{"compound": "lanthanum vanadium nickel oxide (La2VNiO6)", "space_group": "R-3", "system": "-1% equibiaxial strain in (0001)", "method": "HSE", "remark": "not the ground state", "theoretical band gap [eV]": 2.71}